DFT results

MoO2Br2 adsorbed on Mo(110) precovered with 7.1 NH per nm², 1.12 nm² cell; rev-vdW-DF2 (remark: this method missed its lab check on clean surfaces; the layer rearranges into a higher form than its reference, and a lower one may exist; it may split as it lands; the layer has a lower arrangement that the search missed; the search may have missed a lower arrangement of the layer); adsorption energy penalty vs. the clean surface (positive = weaker binding) 0.62 eV
AlCl3 adsorbed on Al-terminated RuAl(100) precovered with 3.1 (Cp) per nm², surface cell area 1.61 nm²; rev-vdW-DF2 (remark: this method missed its lab check on clean surfaces; an adsorbed state may be short-lived; the clean surface's cell may differ in width; it binds differently on the clean surface); adsorption energy penalty vs. the clean surface (positive = weaker binding) 1.31 eV
CO on Si-terminated tetragonal MoSi₂(112) with 2.4 preadsorbed Cl atoms per nm², surface cell area 1.65 nm²; optB88-vdW//rev-vdW-DF2 (remark: the same calculation in rev-vdW-DF2 missed its lab check on clean surfaces; the clean surface's cell may differ in width); adsorption energy penalty vs. the clean surface (positive = weaker binding) -0.27 eV
atomic hydrogen adsorbed on the Ru(101̄5) surface at a cyclopentadienyl precoverage of 2.4 nm⁻², surface cell area 1.69 nm²; RPBE//rev-vdW-DF2 (remark: the same calculation in rev-vdW-DF2 missed its lab check on clean surfaces; the search may have missed a lower arrangement of the layer; the clean surface's cell may differ in width); adsorption energy penalty vs. the clean surface (positive = weaker binding) 0.13 eV
NH2 adsorbed on Rh(111) precovered with 1.3 acac per nm², 1.57 nm² cell, acac: acetylacetonate; r2SCAN+rVV10//rev-vdW-DF2 (remark: the same calculation in rev-vdW-DF2 missed its lab check on clean surfaces; the slab's lower magnetic state isn't used; the clean surface's cell may differ in width); adsorption energy penalty vs. the clean surface (positive = weaker binding) -0.03 eV
CO2 adsorbed on Ir(111) precovered with 13.6 F per nm², 1.03 nm² cell; r2SCAN+rVV10//rev-vdW-DF2 (remark: the same calculation in rev-vdW-DF2 missed its lab check on clean surfaces; it binds differently on the clean surface); adsorption energy penalty vs. the clean surface (positive = weaker binding) -0.82 eV
Ni(CO)₄ adsorbed on the CO-precovered (6.4 nm⁻²), Al/Ni-terminated NiAl(110) surface, surface cell area 0.94 nm²; RPBE//rev-vdW-DF2 (remark: the same calculation in rev-vdW-DF2 missed its lab check on clean surfaces; it binds differently on the clean surface); adsorption energy penalty vs. the clean surface (positive = weaker binding) -0.33 eV
atomic Al adsorbed on Al-terminated θ-CuAl2(001) precovered with 2.7 dmap per nm², 1.83 nm² cell, dmap: 1-dimethylamino-2-propoxide; rev-vdW-DF2 (remark: this method missed its lab check on clean surfaces; the surface itself rearranges; the search may have missed a lower arrangement of the layer; the clean surface's cell may differ in width); adsorption energy penalty vs. the clean surface (positive = weaker binding) 0.24 eV
TiBr₄ on the Si-terminated TiSi₂(111) slab (Strukturbericht C54, initial Cl adatom density 10.3 per nm²), surface cell area 1.36 nm²; rev-vdW-DF2 (remark: this method missed its lab check on clean surfaces; the surface itself rearranges; the layer rearranges into a lower form than its reference; it may split as it lands; an adsorbed state may be short-lived; the layer has a lower arrangement that the search missed; may include a further rebuilding of the surface; it binds differently on the clean surface); adsorption energy penalty vs. the clean surface (positive = weaker binding) 0.59 eV
SiH₃SiH₂/NiSi(111) (Ni/Si termination, Cp precoverage 1.9 nm⁻²), surface cell area 1.54 nm²; optB88-vdW//rev-vdW-DF2 (remark: the same calculation in rev-vdW-DF2 missed its lab check on clean surfaces; the clean surface's cell may differ in width); adsorption energy penalty vs. the clean surface (positive = weaker binding) -0.15 eV
Ir(EtCp)(cod) adsorbed on Al/Ir-terminated IrAl(110) precovered with 4.5 Al per nm², 1.79 nm² cell, cod: 1,5-cyclooctadiene; rev-vdW-DF2 (remark: this method missed its lab check on clean surfaces; it binds differently on the clean surface); adsorption energy penalty vs. the clean surface (positive = weaker binding) -1.83 eV
CH3 adsorbed on Si-terminated IrSi(011) (axes b < a < c) precovered with 3.2 (Cp) per nm², surface cell area 1.57 nm²; RPBE//rev-vdW-DF2 (remark: the same calculation in rev-vdW-DF2 missed its lab check on clean surfaces; the clean surface's cell may differ in width); adsorption energy penalty vs. the clean surface (positive = weaker binding) 0.53 eV
Si₂Cl₆ on the Si-terminated (111) surface of CoSi₂ precovered with 2.7 Co/nm², surface cell area 1.12 nm²; RPBE//rev-vdW-DF2 (remark: the same calculation in rev-vdW-DF2 missed its lab check on clean surfaces; it binds differently on the clean surface); adsorption energy penalty vs. the clean surface (positive = weaker binding) 0.01 eV